Computed values

We ran RPBE//rev-vdW-DF2 on the splitting of an adsorbed N₂ molecule into 2 N adatoms on O-precovered Rh(111), O coverage 9.9 nm⁻² (1.01 nm² cell) (remark: the layer rearranges into a higher form than its reference, and a lower one may exist; the barrier may be too high, as the path starts above the reactants' lowest state; the search may have missed a lower arrangement of the layer) and found that its reverse activation barrier from the separately adsorbed products is 1.43 eV.
We ran r2SCAN+rVV10//rev-vdW-DF2 on the transfer of one hydrogen atom from CH₂CHCH₂* to the surface, leaving CH₂CHCH*, on Co/Si-terminated CoSi(100) with Si preadsorbed at an areal density of 13.7 nm⁻² (1.17 nm² cell) (remark: the same calculation in rev-vdW-DF2 missed its lab check on clean surfaces' barriers; the surface itself rearranges; the barrier may be far too high, as the path may not begin at the reactant's lowest pose; the slab's lower magnetic state isn't used) and found that its reverse activation barrier from the separately adsorbed products is 1.73 eV.
We ran optB88-vdW//rev-vdW-DF2 on the surface step SiH₄* + F* → SiH₃* + HF* on an Mo(110) slab carrying 7.1 preadsorbed F atoms per nm² (1.12 nm² cell) (remark: the same calculation in rev-vdW-DF2 missed its lab check on clean surfaces' barriers; the layer rearranges into a higher form than its reference, and a lower one may exist; an adsorbed state may be short-lived; only an estimate, as no saddle converged) and found that its reverse activation barrier from the separately adsorbed products is 0.50 eV.
When N₂H₄* dissociation to NH₂NH* + H* on NH/Ru(0001) with 9.8 NH species/nm² (1.02 nm² cell) is calculated with RPBE//rev-vdW-DF2 (remark: the layer rearranges into a higher form than its reference, and a lower one may exist), the reverse activation barrier from the separately adsorbed products is 0.38 eV, the energy of the transition state relative to the gas-phase reactant is 1.41 eV and the energy of the transition state less that on the clean surface, both relative to the gas is 1.28 eV.
We ran rev-vdW-DF2 on the decomposition of AlH(CH₃)₂* to AlH(CH₃)* + CH₃* on the (111) face of Al₃Sc terminated by both aluminum and scandium and carrying 16.4 Al adatoms per square nanometer (1.16 nm² cell) (remark: this method missed its lab check on clean surfaces' barriers; the surface itself rearranges; an adsorbed state may be short-lived; counts from the reactant's rearranged layer) and found that its reverse activation barrier from the separately adsorbed products is 0.69 eV.
When the reaction HCl* → Cl* + H* on Ir(111) precovered with 6.8 Cl per nm² (1.03 nm² cell) is calculated with optB88-vdW//rev-vdW-DF2 (remark: the same calculation in rev-vdW-DF2 missed its lab check on clean surfaces' barriers), the reverse activation barrier from the separately adsorbed products is 0.93 eV.
When Si₃H₈(ads) → SiH₃SiHSiH₃(ads) + H(ads) on TiSi₂(111) (C54 phase, Si termination, Si precoverage 8.8 nm⁻²) (1.36 nm² cell) is calculated with RPBE//rev-vdW-DF2, the reverse activation barrier from the separately adsorbed products is 1.53 eV and the energy of the transition state relative to the gas-phase reactant is 1.24 eV.
We ran optB88-vdW//rev-vdW-DF2 on the reaction Ru(cyclo[C(CHCH3)CHCHCHCH])* → Ru* + cyclo[C(CHCH3)CHCHCHCH]* on Al-terminated RuAl(100) precovered with 7.4 Al per nm² (1.07 nm² cell) (remark: the same calculation in rev-vdW-DF2 missed its lab check on clean surfaces' barriers; an adsorbed state may be short-lived; a lower path, on which other bonds change too, may exist; only an estimate, as no saddle converged) and found that its reverse activation barrier from the separately adsorbed products is 1.00 eV.
We ran RPBE//rev-vdW-DF2 on H₂O* → OH* + H* on O-precovered, Si-terminated tetragonal MoSi₂(112) (14.5 O/nm²) (1.24 nm² cell) (remark: the surface itself rearranges; the layer rearranges into a lower form than its reference; the layer has a lower arrangement that the search missed; the barrier may be too high, as the path starts above the reactants' lowest state; the layer rearranges into a higher form than its reference, and a lower one may exist; may include a further rebuilding of the surface) and found that its reverse activation barrier from the separately adsorbed products is 1.75 eV.
We ran r2SCAN+rVV10//rev-vdW-DF2 on the reaction Ni(acac)* → Ni* + acac* on Al/Ni-terminated NiAl(110) precovered with 6.4 O per nm² (0.94 nm² cell, acac: acetylacetonate) (remark: the same calculation in rev-vdW-DF2 missed its lab check on clean surfaces' barriers; the saddle has no imaginary mode on a rigid slab; the search may have missed a lower arrangement of the layer) and found that its reverse activation barrier from the separately adsorbed products is 0.37 eV and its energy of the transition state less that on the clean surface, both relative to the gas is -0.39 eV.